Computed values

ordered Ga₀.₇₅Al₀.₂₅P [No. 215], point defect Moᵢ, chemically ordered alloy | r2SCAN (remark: the spin is unsure; a lower state may be missing) | unpaired electrons (charge +2): 2 | unpaired electrons (charge +1): 1 | unpaired electrons (charge 0): 0.0 | local moment on the Mo atom (charge +2, in its PAW sphere): 1.36 μB | local moment on the Mo atom (charge +1, in its PAW sphere): 0.70 μB
Ge-Si bond breaking by OH⁻(aq) in SiGe modeled as a Ge(SiH₃)(OH)₂-SiH₃ cluster, no further explicit waters, etchant at 1 mol/L, associative path | ωB97M-V/SMD//B3LYP-D4 (remark: this method missed its lab check; with so few waters the separated reactants lie too high, so the etchant seems too reactive) | Gibbs energy of the reactant complex relative to the separated reactants (25 °C): -24.8 kJ/mol | Gibbs energy of the first transition state relative to the separated reactants (Ge-O forms and H transfer, 25 °C): 3.6 kJ/mol | Gibbs energy of the first intermediate relative to the separated reactants (adduct, 25 °C): -20.3 kJ/mol | Gibbs energy of the second transition state relative to the separated reactants (Ge-Si breaks, 25 °C): 13.2 kJ/mol | Gibbs energy of the second intermediate relative to the separated reactants (with the bond broken and a new group on the center, 25 °C): 10.0 kJ/mol | Gibbs energy of the third transition state relative to the separated reactants (H transfer, 25 °C): 27.0 kJ/mol
S adsorbed on clean Au(100), coverage 0.7 nm⁻², reaction 1/2 S2(g) → S(surface), 1.34 nm² surface cell | r2SCAN+rVV10 (remark: this method missed its lab check) | mean reaction energy (from zero up to this coverage): -1.49 eV
abstraction Pt(CH₃)₂(CO)₂(g) + Cl(g) → Pt(CH₂)(CH₃)(CO)₂(g) + HCl(g) | transition-state theory with Eckart tunneling on PW6B95-D3(BJ)//ωB97X-D3(BJ) (remark: not checked against measurements; overstated, as the saddle lies below the reactants) | log10 of the rate constant in cm³ molecule⁻¹ s⁻¹ (100 °C, high-pressure limit): -9.4 | log10 of the rate constant in cm³ molecule⁻¹ s⁻¹ (200 °C, high-pressure limit): -9.4 | log10 of the rate constant in cm³ molecule⁻¹ s⁻¹ (300 °C, high-pressure limit): -9.4 | log10 of the rate constant in cm³ molecule⁻¹ s⁻¹ (400 °C, high-pressure limit): -9.5
titanium disilicide [No. 63], Nb diffusion via vacancies, replacing titanium, paired with a titanium vacancy, with a < c < b | RPBE on r2SCAN geometries (remark: the same calculation in r2SCAN missed its lab check; an upper bound) | activation energy of diffusion at a fixed vacancy concentration: 4.98 eV
β-Si₃N₄(0001) with 6.0 NH₂/nm² and 6.0 NH/nm², band of the Si-N stretch of NH bonded to Ru and Si (one mode per cell) at the reacting site after the step N-H* + Ru(EtCp)(dmpd) → N-Ru(EtCp)* + Hdmpd (dmpd = 2,4-dimethylpentadienyl), cell area 1.5 nm² | rev-vdW-DF2 (remark: the product may have lower forms) | mean length of the stretching bonds: 1.715 Å
reaction Rh(EtCp)(CO)2* + O* → Rh(CO)2* + cyclo[C(CH2CH3)(O)CHCHCHCH]* on Rh(111) precovered with 7.6 O per nm², surface cell area 1.57 nm² | harmonic transition-state theory on optB88-vdW//rev-vdW-DF2 (remark: the same calculation in rev-vdW-DF2 missed its lab check on clean surfaces' barriers; the layer rearranges into a higher form than its reference, and a lower one may exist; the layer has a lower arrangement that the search missed; the barrier may be too high, as the path starts above the reactants' lowest state; the search may have missed a lower arrangement of the layer; the path may rise further; the barrier may be too low, as DFT didn't follow the whole path; a lower path may have been missed; only an estimate, as no saddle converged; may be too fast, as any rise to the separated fragments isn't counted) | log10 of the forward rate constant in s⁻¹ (200 °C, per site at unit coverages): -18.7 | log10 of the forward rate constant in s⁻¹ (300 °C, per site at unit coverages): -13.3 | log10 of the forward rate constant in s⁻¹ (400 °C, per site at unit coverages): -9.5
ordered Hf₀.₅Zr₀.₅O₂ [No. 7], C_O-Ta_Hf pair, polar orthorhombic phase, alternating Hf/Zr (001) layers, charge state 0, S = 1/2, O site coordinated by 2 Hf and 1 Zr (average distance 2.11 Å), approximately C1 symmetry | PBEsol on HSE06 geometries (remark: this charge is never the stable one) | net spin on all the C atoms: 0.61 electrons | net spin on all the Hf atoms: 0.01 electrons | net spin on all the O atoms: 0.28 electrons | net spin on all the Ta atoms: 0.07 electrons | net spin on all the Zr atoms: 0.02 electrons
substitutional Al on a Si site at the C54 TiSi₂(001)/bcc Ta(110) coincidence interface, substituting on the most open Si site, one solute atom per 1.18 nm², matched at 6:15 surface cells, rotated by 10.7°, Ta strained by 1.6% and 0.2%, with a the shortest axis and c the longest | r2SCAN (remark: not checked against measurements; an idealized interface, with no sites tried inside the Ta) | segregation energy from a substitutional site in bulk TiSi2 (negative if bound): -0.19 eV
zircon-type hafnium orthosilicate, Al_Si-Ti_Hf pair, charge -1, atom: O with 1 Al at 1.75 Å, 1 Ti at 1.89 Å and 1 Hf at 2.27 Å, 1.7 Å from the defect | r2SCAN | Bader charge of O (ground state): -1.32 e | change in the Bader charge of O (from the perfect crystal): 0.16 e
BaF2(111), ligand transfer F* + BCl3 → Cl* + BFCl2, which hands Cl to a top Ba atom (originally bonded to 7 F), 1.48 nm² cell | HSE06-D3(BJ)//r2SCAN+rVV10 (remark: not checked against measurements) | energy of the most strongly bound state found (relative to the separated reactants): -2.59 eV | reaction energy (from the most strongly bound state found to the separated products): 1.61 eV
F-covered Ta(110) (3.3 F atoms per nm² on the terrace), etch step *TaF3 + *F → TaF4(g) (the Ta is an adatom, and takes F from the terrace), 1.23 nm² surface cell | transition-state theory on RPBE//r2SCAN+rVV10 (remark: not checked against measurements; a lower path may exist; its electronic state is in doubt; the products lie above the transition state) | log10 of the rate constant of crossing the barrier in s⁻¹ (from the start of the path, 25 °C): 3.2 | log10 of the rate constant of crossing the barrier in s⁻¹ (from the start of the path, 250 °C): 7.6 | log10 of the rate constant of crossing the barrier in s⁻¹ (from the start of the path, 600 °C): 9.9